Calculated properties

## fluorinated anatase TiO2(101), with 5.2 terminal F and 5.2 bridging F per nm², surface F atom (bonded to Ti, and to Hf of the adsorbate; level with the adsorbate-free surface's top heavy atom) beside intact adsorbed HfCl4, coverage 0.86 per nm²
r2SCAN+rVV10 results
F–Ti bond length: 1.82 Å
distance from surface F to the bonded Hf atom of the adsorbate: 2.37 Å